Calculated properties

Crystal & Space group & System & Method & Remark & Result \\
\hline
Hf2Ti3CN4(110) slab & I4mm, #107 & t_film = 8.7 Å & HSEsol & doubtful: it includes the strain energy of another functional's geometry & surface energy γ 1.58 J/m2 \\
ordered InTa0.75Nb0.25O4 & C2, #5 & - & DFT-HSE06 & - & calculated band-gap energy 4.60 eV \\
niobium oxydibromide (NbOBr2) & P-1, #2 & 2D sheet, 2 monolayers & r2SCAN+D3(BJ) & doubtful & directional harmonic mean hole mass ⟨1/m_h*⟩⁻¹ 5.183 m0 \\
NbFe4B2 & Cmmm & - & DFT-PBEsol & - & B_0 313 GPa \\
Cd5HgS2Te4 & P3m1 & Bi substituting for Te (site 4 of 4), 1 in 12 & N12 & doubtful: the moment doesn't fit the electron count, so bands are partly filled on this k-mesh & total spin magnetic moment of the cell 0.555 Bohr magnetons; maximum spin magnetic moment on a single atom 0.112 Bohr magnetons \\
KAuSe(010) slab & Cmcm, #63 & t_film = 4.1 Å & HSEsol & - & calculated E_g^dir 2.771 eV \\
AsP & - & point defect Ge_As in a sheet, 1 in every 24 substituted & DFT-PBEsol & - & electron work function 5.19 eV \\
SrPd2Zn & C2/m, #12 & point defect Zn_Pd×, 36-atom simulation cell & DFT-PBEsol & - & electronic DOS in a window of about ±0.4 eV centered on the Fermi energy 0.348 states/eV per atom \\
GaAlN2 & P4/nmm & neutral H interstitial, 32-atom cell & DFT-r2SCAN & - & maximum host-atom displacement 0.272 Å \\
Mn3Ga(10-10) slab & P63/mmc, #194 & t_film = 13.2 Å & HSE12s & not the ground state & electronic DOS in a window of about ±0.2 eV centered on the Fermi energy 0.428 states/eV per atom; spin polarization near the Fermi level -38.89 %; maximum spin magnetic moment on a single atom 4.122 Bohr magnetons \\
TiZnBi & - & (001)-oriented film, thickness ≈ 14 Å, indexed as {001} in the underlying tetragonal cell, Sb substituted for the outermost Bi & DFT-HSE06 & - & electronic DOS in a window of about ±0.2 eV centered on the Fermi energy 0.450 states/eV per atom \\
Mg2CuNiGe2(010) slab & Ibam, #72 & t_film = 18.5 Å & DFT-HSE06 & - & electron work function 3.76 eV \\